Calculated properties

| Formula | Space group | System | Theory | Remark | Result |
|---|---|---|---|---|---|
| gas-phase reaction SnBr3 → SnBr2 + Br | - | - | a collision-limit estimate on CCSD(T)//PBE0-D3(BJ) | not checked against measurements | upper bound on log10(k∞/s⁻¹) at 200 °C 2.1; upper bound on log10(k∞/s⁻¹) at 300 °C 4.6; upper bound on log10(k∞/s⁻¹) at 400 °C 6.4 |
| electron-induced heterolytic cleavage MnH$_2$ → MnH⁺ + H⁻ in the gas phase | - | - | CCSD(T)//ωB97X-D3(BJ) | not checked against measurements | reaction threshold energy from thermochemistry at 0 K 9.32 eV |
| structurally rearranged OH-functionalized amorphous Al$_2$O$_3$ that has adsorbed 3.6 HF molecules per square nanometer | - | 1.11 nm² slab cell | r2SCAN+rVV10 | a rebuilt layer, which a real surface needn't reach; one patch of a glass that a learned potential made | vacuum-referenced VBM of the slab's upper half -6.42 eV; lowest unoccupied state in the upper half of the slab, referenced to the vacuum level -1.69 eV |
| Cu (111), bare | - | trimethylaluminium adsorbed on a full inhibitor layer of butanethiol (bound by BuSH → C4H9S* + ½ H2; 6.1 per nm²), in-plane cell area 1.48 nm² | r2SCAN+rVV10 | - | minimum interatomic distance between Al of the adsorbed molecule and H of the inhibitor layer 3.22 Å; precursor Al height relative to the top of the undisturbed layer (highest heavy atom) 3.1 Å; total Bader charge of the adsorbed molecule 0.00 e |
| vacant O site in amorphous Ga–Zn oxide (Ga:Zn = 1:1) | - | simulation cell of 162 atoms, sample ID 2 | DD-PBE0 + transition-state theory with r2SCAN prefactors | a learned potential made the glass; not checked against measurements; corrected for the glass's own relaxation | log10 D (cm²/s) at 100 °C, q = +2 -26.9; log10 D (cm²/s) at 200 °C, q = +2 -21.6; log10 D (cm²/s) at 300 °C, q = +2 -18.2; log10 D (cm²/s) at 400 °C, q = +2 -15.8 |
| CH$_3$CH$_2$CH$_2$C adsorbed on the Pt(111) surface | - | - | rev-vdW-DF2 | - | net charge of the adsorbed species by Bader analysis -0.02 e; adsorption-induced work function change at a coverage of one adsorbate per 1.29 nm² -0.59 eV; top harmonic vibrational frequency of the adsorbed species 3008 cm-1 |
| isolated Ta adatom on the bare AlN(10$\bar{1}$0) surface | - | - | r2SCAN+rVV10 | - | shortest distance to an N atom at the most stable adsorption site 1.90 Å; vertical distance above the outermost atom of the clean surface, at the minimum-energy site 1.43 Å; QTAIM (Bader) charge at the minimum-energy site 0.50 e; unsigned Hirshfeld spin moment of the adatom in its ground-state adsorption site 0.73 μB |
| 4H-SiC | P63mc | C on Si's site next to interstitial H, 4H polytype, charge +1, Cs symmetry, local vibrational mode: the 4th highest of 6, in a phonon gap | r2SCAN | - | fractional contribution to the mode kinetic energy from the lesser contributor of 2 carbon atoms 1.53 Å from the defect's carbon 0.02 |
| RhCl(PF₃)₂ on H/Rh(111) at an H precoverage of 12.7 atoms/nm² | - | in-plane cell area 1.57 nm² | rev-vdW-DF2 | this method missed its lab check on clean surfaces; it may split as it lands | change in adsorption energy relative to the clean surface (positive = weaker binding) 0.38 eV |
| elementary step CHCHCHCC* + O* → CCHCHCC* + OH* on Ru(10$\bar{1}$1) | - | - | harmonic transition-state theory on rev-vdW-DF2 | this method missed its lab check on barriers | lg(k$_f$/s⁻¹) at 200 °C, site-normalised, unit coverages 1.6; lg(k$_f$/s⁻¹) at 300 °C, site-normalised, unit coverages 3.6; lg(k$_f$/s⁻¹) at 400 °C, site-normalised, unit coverages 5.0; 300 °C reverse rate constant per site at unit coverages, log10(k/s⁻¹) 5.3 |
| dissociative (e,2e) ionization of gas-phase MoCl$_4$(NH$_2$) to NH$_2$⁺ and neutral MoCl$_4$ | - | - | ωB97M-V//ωB97X-D3(BJ) | not checked against measurements | reaction threshold energy from thermochemistry at 0 K 13.15 eV |
| gaseous pentaethoxoniobium (Nb(OEt)5) | - | Nb atom (bonded to 5 O), isolated molecule | RPBE ΔSCF on r2SCAN+rVV10 geometries | its lab check passed, but lacked some of these elements; less sure for a transition metal in a compound | E$_B$(Nb 3d5/2) − E$_B$(Nb 3d5/2 of Nb bonded to 5 Cl in gas-phase NbCl$_5$) -2.55 eV |
| reactant complex of the gas-phase reaction Al(CH3CH(CH3)O)(CH3)2 + Si(NH2)4 → Al(NHSi(NH2)3)(CH3CH(CH3)O)(CH3) + CH4 | - | singlet; second reactant: a molecular model of an amino group; surface modeled: silicon nitride | ωB97X-D3(BJ) | - | ΔS with respect to the free reactants at 298 K and 1 bar -203.0 J/(mol K); Σq_Hirshfeld (atoms of reactant 1) -0.26 e |
| CH3NH2 adsorbed on Ni/Si-terminated NiSi(010) (axes b < a < c) | - | - | rev-vdW-DF2 | - | vibrational zero-point energy change accompanying adsorption 0.08 eV; net charge of the adsorbed species by Bader analysis -0.05 e; adsorption-induced work function change at a coverage of one adsorbate per 1.16 nm² -0.89 eV; top harmonic vibrational frequency of the adsorbed species 3248 cm-1 |
| α-cristobalite SiO2(101) with 4.9 single silanols per nm² | - | C atom (in C2H4O; bonded to H, O and C, and to O of the surface) of reacted MeCHO (turned into C2H5O2 (with OH from the slab, on Si)), coverage 0.61 per nm² | r2SCAN on r2SCAN+rVV10 geometries | other products may be lower | Bader charge on C in the ground state 1.05 e; Bader charge on C in the core-hole state, including the charge of the hole -0.03 e; Bader electrons gained by the adsorbate upon core-hole creation (overestimates the charge transfer) 0.63 |
| polar o-Hf$_{0.5}$Zr$_{0.5}$O$_2$ with 6.25% of the cations replaced by Ge | - | biaxially strained (-3%) (001) film, one Hf$_{15}$Zr$_{15}$Ge$_2$O$_{64}$ special quasi-random supercell, monodomain state, direction 1 the long axis and direction 3 the polar axis, with P measured from fluorite | r2SCAN+rVV10 | not checked against measurements; functionals disagree widely | piezoelectric charge constant d$_{33}$,f of a clamped film, perpendicular to the film plane -1.24 pm/V |
| thermal ALD of Ir on Ir(111) from IrCl3, then O2, then H2 | - | doses: 10 Pa for 2 s then 100 Pa for 10 s then 100 Pa for 10 s, with 5 s purges | a mean-field microkinetic model on rev-vdW-DF2 (worse than guessing on published processes) | this model missed its lab check; unlimited, CVD-like growth from an endless supply of gas; the outcome rests on a by-product's vapour pressure, which is very unsure; growth may be false, as a reactant would probably just condense | net Ir loading per cycle at T = 400 °C 1700 atoms/nm² |
| gaseous NbBr4 | - | name: niobium tetrabromide | ωB97M-V//ωB97X-D3(BJ) | - | energy change of the cation on relaxation from the neutral geometry -0.21 eV; energy change of the anion on relaxation from the neutral geometry -0.39 eV |
| amorphous InGaZnO_x (In/Ga/Zn molar ratio 1/3/2) | - | O atom (bonded to 3 Ga and 1 Zn at 1.90 to 2.04 Å), defect-free, melt-quenched sample 1 | r2SCAN | such values missed their lab check; a learned potential made the glass | C_Q (e²qQ/h) of ¹⁷O -1.08 MHz; asymmetry parameter of the nuclear quadrupole interaction 0.60 |
| vacancy-compensated Sr-doped Pca2₁ Hf$_{0.5}$Zr$_{0.5}$O$_2$, Sr on 6.25% of cation sites and vacancies on 3.12% of O sites | - | stress-free, one Hf$_{15}$Zr$_{15}$Sr$_2$O$_{62}$ SQS, most favourable unconstrained ferroelectric reversal path identified in a cell of 32 f.u. | PBEsol | not checked against measurements | switching barrier E$_b$ 25.1 meV per formula unit |
| Lu vacancy on Al/Lu-terminated C15 Al2Lu(110) | - | unreconstructed surface, lowest-energy termination | PBEsol + transition-state theory with r2SCAN vibrations | the same calculation in r2SCAN missed its lab check on pure metals' adatoms; this ideal face wouldn't be stable in equilibrium | log10 of the [$\bar{1}$10]-direction defect diffusion coefficient in cm²/s at 300 °C -10.5; common logarithm of the surface mass-transport product δD (cm³/s) for diffusion along [$\bar{1}$10] in stoichiometric material at 100 °C -29.8; common logarithm of the surface mass-transport product δD (cm³/s) for diffusion along [$\bar{1}$10] in stoichiometric material at 300 °C -22.7; common logarithm of the surface mass-transport product δD (cm³/s) for diffusion along [$\bar{1}$10] in stoichiometric material at 400 °C -20.8 |
| tetragonal lutetium nickel borocarbide | No. 139 | cell and coordinates from the r²SCAN meta-GGA | HSE06 + Boltzmann transport with a constant mean free path | the same calculation in r2SCAN missed its lab check | effective carrier density derived from the magnitude of the averaged Hall coefficient at 295 K 2.30 ×10²² cm⁻³; Hall-effect mobility at 295 K per nm of carrier mean free path 2.79 cm²/Vs |
| periclase (magnesium oxide) | - | Zn replacing Mg (Zn$_{Mg}$), 1 × 10²⁰ neutral defects per cubic centimeter | PBEsol (partly with r2SCAN force constants) + T-matrix and Boltzmann transport | the same calculation in r2SCAN missed its lab check | average phonon-defect scattering rate at 2 THz 0.43 ns⁻¹; average phonon-defect scattering rate at 3 THz 4.1 ns⁻¹; average phonon-defect scattering rate at 4 THz 46 ns⁻¹; average phonon-defect scattering rate at 6 THz 84 ns⁻¹; average phonon-defect scattering rate at 8 THz 30 ns⁻¹; average phonon-defect scattering rate at 12 THz 28 ns⁻¹ |
| hexagonal Au2 Ga2 In1 | No. 194 | - | HSE06 | not checked against measurements | combined area of the spin-up and spin-down Fermi surfaces 25.1 Å⁻²; Fermi velocity averaged over the Fermi surface 12.2 ×10⁵ m/s; electronic density of states at the Fermi energy, N(E$_F$) 0.283 states/(eV atom) |